DFT results

Formula	Space group	System	Theory	Remark	E_surf [J m⁻²]
barium carbonate	R3m	(11-20) face, thickness t = 8.1 Å	PET-MAD-S 1.6 (machine-learned potential)	-	0.56
InAlAs2	P3m1	(11-20) surface, 8.3 Å film	PBEsol	-	0.55
hexagonal molybdenum monophosphide	-	(11-20) face, thickness t = 4.9 Å	PBEsol	doubtful: it includes the strain energy of another functional's geometry	2.49
B1 scandium(III) nitride	-	(110) face, thickness t = 9.6 Å	r2SCAN	doubtful: it includes the strain energy of another functional's geometry	2.90